DFT results

BiNbS$_2$Se$_2$, sheet by HSE06@PBE (remark: doubtful: the step to a band edge, which was taken from another method's bands, may not hold here) -> electron affinity 4.77 eV
Sn$_2$VSe$_6$, sheet by r2SCAN -> electron work function 5.84 eV
GaAs, applied [110]–[001] shear of +3% by PBE -> theoretical electronic band gap 0.37 eV; vs experiment: unstrained GaAs (cubic, F-43m): band gap = 1.4 eV (298 K)
hexagonal SbAsP$_2$Cl$_2$ in P$\bar{6}$m2, hexagonal by PBE+D3(BJ) -> theoretical electronic band gap 0.00 eV
hexagonal SiSe$_2$ in P6$_2$22, hexagonal by HSE06@PBE -> theoretical electronic band gap 1.78 eV; vs experiment: SiSe2 (phase not stated): band gap = 2.4 eV
InGaPAs in P3m1, -3% uniaxial strain along [0001], other dimensions held by PET-MAD-S 1.6 (machine-learned potential) -> E$_{strain}$ 10.36 meV atom⁻¹, stress along the uniaxial loading direction (positive for tension) -4.619 GPa
tetragonal In$_2$ScAlO$_6$ in P4/mmm, tetragonal by PBE (remark: doubtful: it includes the strain energy of another functional's geometry) -> enthalpy of formation -1.77 eV/atom
C15 MgCu$_2$, at p = 10 GPa by EAM (force field) -> lowest zone-center optical phonon frequency (negative if imaginary) 102.3 1/cm